Simulation summary

- gaseous AsMe2Ph: PBE0-D3(BJ) dipole moment 0.97 D, HOMO energy -6.70 eV, theoretical HOMO-LUMO gap 6.14 eV, zero-point energy 433.2 kJ/mol, standard entropy at 298 K 413 J/(mol K), harmonic wavenumber of the strongest infrared band 757 cm-1
- bare CoSi2(111) slab with a Si-Co-Si top trilayer, reaction H2 → H* + H*, lateral cell area: 1.10 nm²: r2SCAN+rVV10 (remark: this method missed its lab check on barriers) activation barrier (from the adsorbed state) 0.35 eV, transition-state energy (relative to the separated reactants) 0.30 eV
- gas-phase dissociative electron attachment e⁻ + ZrCpBr → ZrBr + Cp⁻: ωB97M-V//ωB97X-D3(BJ) (remark: not checked against measurements; a ground state's spin is unsure) thermochemical threshold energy at 0 K 3.23 eV
- the reaction CH2CH* + O* → C2H2* + OH* on Ru(10-11): RPBE//rev-vdW-DF2 activation barrier from the separately adsorbed reactants 1.04 eV
- In-Ga-Zn oxide (amorphous, 2:1:2 metal atomic ratio), Zn atom (bonded to 4 O; 2.73 Å from the defect) at interstitial H (charge +1; as a hydroxyl; nearest metals In at 2.5 Å, Zn at 2.7 Å, In at 2.8 Å, Ga at 2.9 Å and In at 3.1 Å): LAK on r2SCAN geometries (remark: such values missed their lab check; a learned potential made the glass) quadrupole coupling C_Q of ⁶⁷Zn -23.5 MHz
- wurtzite CdS (P6_3mc, #186), cobalt substitutional on cadmium: r2SCAN+rVV10 with HSE06 band edges (remark: this method missed its lab check on levels) zero phonon line (electron capture at charge +1) 2.01 eV, relaxation energy (electron capture at charge +1) 0.26 eV, mean phonon energy (electron capture at charge +1) 36 meV, lower bound on the Huang Rhys factor (electron capture at charge +1) 7.2, classical barrier to nonradiative capture (electron capture at charge +1) 2.92 eV, emission width at 300 K (electron capture at charge +1) 0.29 eV
- *HfCl3 → *HfCl2 + *Cl on the Hf/N-terminated HfN(100) facet: rev-vdW-DF2 (remark: the program warned about an electronic state) Hf-Cl distance in the transition state (breaking bond) 3.42 Å, magnitude of the transition state's imaginary frequency (rigid slab) 64 cm-1, net Bader charge on the adsorbate in the transition state -0.94 e, zero-point correction to the forward barrier -0.01 eV
- AlAs (F-43m, #216), slip by 1/2[1-10] on (111), on the shuffle plane, electron density ne = 10×10²⁰ /cm³ (free carriers): HSE06 on r2SCAN geometries (remark: not checked against measurements) unstable stacking fault energy (relaxed only along the normal) 1039 mJ/m²
- reaction [GeCl5(H2O)]⁻ + Cl⁻ ⇌ [GeCl6]²⁻ + H2O in aqueous solution: PBE0-D3(BJ)/SMD//B3LYP-D4 with 12 explicit outer waters (remark: the same calculation in ωB97M-V/SMD missed its lab check; the method's mean absolute error on like measurements is 2.2 log units) log10 of the binding constant at 25 °C -6.5
- GaN (P63mc), interstitial H at the inversion domain boundary of the type IDB* on (10-10), charge +1: HSE06 on r2SCAN geometries (remark: not checked against measurements) segregation energy (on the lowest site in the fault, negative if bound) -0.544 eV
- InMg3 (P6_3/mmc, #194), r2SCAN lattice parameters and atomic positions: r2SCAN with spin–orbit coupling product ρλ of resistivity and mean free path (constant mean free path, along a) 10.8 ×10⁻¹⁶ Ω m², product ρλ of resistivity and mean free path (constant mean free path, along c) 10.4 ×10⁻¹⁶ Ω m², product ρλ of resistivity and mean free path (constant mean free path, from the conductivity's mean over directions) 10.7 ×10⁻¹⁶ Ω m²
- chlorine-passivated Si0.5Ge0.5(100)-2×1 surface with a single Cl bonded to every dimer atom, etch step (*Ge)2(*SiCl)GeCl + HCl(g) → (*Ge)2GeCl2 + *SiHCl (HCl breaking the Ge-Si dimer bond), reacting Ge initially bonded to Cl (2.16 Å), Ge (2.44 Å), Ge (2.45 Å) and Si (2.47 Å), breaking the 2.47 Å bond, cell area 1.22 nm²: transition-state theory on r2SCAN+rVV10 (remark: this method missed its lab check on barriers; one random arrangement of the alloy) log10 of the rate of crossing the barrier in s⁻¹ (from the gas at 1 Torr, per free site, 25 °C) -21.5, log10 of the rate of crossing the barrier in s⁻¹ (from the gas at 1 Torr, per free site, 250 °C) -11.1, log10 of the rate of crossing the barrier in s⁻¹ (from the gas at 1 Torr, per free site, 600 °C) -5.4, log10 of the rate constant of crossing the barrier in s⁻¹ (from the adsorbed state, 25 °C) -15.0, log10 of the rate constant of crossing the barrier in s⁻¹ (from the adsorbed state, 250 °C) -3.7